Calculated properties

According to r2SCAN + Boltzmann transport (3- and 4-phonon and isotope scattering), AlN (remark: only informally compared with measurements) has a lattice thermal conductivity perpendicular to the c axis at 300 K of 354 W/(m·K) and a c-axis lattice thermal conductivity κ_L at 300 K of 326 W/(m·K). Measurements on it find a thermal conductivity of 2.85 W/(cm K) (wurtzite, 300 K, highest measured value).

At the PBEsol (partly with r2SCAN force constants) + T-matrix and Boltzmann transport level, Zn on Si's site in 3C-SiC in F-43m (neutral, 2 unpaired electrons, 1e20 defects/cm³) (remark: the same calculation in r2SCAN missed its lab check; leaves out scattering by the defect's spin or reorientation; may not be converged in the phonon mesh; rough, as its spin state depends on the k-points) shows a phonon thermal conductivity k_ph at 300 K for a Casimir length of 20 nm of 28.2 W/(m·K), a phonon thermal conductivity k_ph at 300 K for a Casimir length of 100 nm of 57.4 W/(m·K) and a phonon thermal conductivity k_ph at 300 K for a Casimir length of 1000 nm of 88.5 W/(m·K).

At the HSE06 (partly with r2SCAN force constants) + T-matrix and Boltzmann transport level, a Sb-on-In substitution (Sb_In) in GaInO4Zn in R3m (ordered model, charge +2, no free-carrier scattering, averaged over directions) (remark: the same calculation in r2SCAN missed its lab check on dopants that give free carriers; the defect's scattering is probably a little low; the real, disordered material conducts heat much less well) shows a κ_ph (T = 300 K, n_def = 1 × 10¹⁷ cm⁻³) of 25.4 W/(m·K), a lattice component of the thermal conductivity at 300 K with 1 × 10¹⁸ defects per cm³ of 25.4 W/(m·K), a κ_lat(300 K) at a defect concentration of 1×10¹⁹ cm⁻³ of 25.1 W/(m·K), a κ_latt(300 K) at a defect concentration of 1×10²⁰ cm⁻³ of 23.0 W/(m·K) and a lattice thermal conductivity κ_L (300 K, 1e21 defects/cm³) of 15.9 W/(m·K).

At the HSE06 (partly with r2SCAN force constants) + T-matrix and Boltzmann transport level, a Fe interstitial (Fe_i) in α-Ga2O3 in R-3c (charge +2, 4 unpaired electrons, no free-carrier scattering, 1e20 defects/cm³, averaged over directions) (remark: the same calculation in r2SCAN missed its lab check on dopants that give free carriers; the defect's scattering is probably a little low; leaves out scattering by the defect's spin or reorientation) shows a phonon thermal conductivity k_ph at 300 K for a Casimir length of 20 nm of 4.77 W/(m·K), a phonon thermal conductivity k_ph at 300 K for a Casimir length of 100 nm of 6.75 W/(m·K) and a phonon thermal conductivity k_ph at 300 K for a Casimir length of 1000 nm of 9.55 W/(m·K).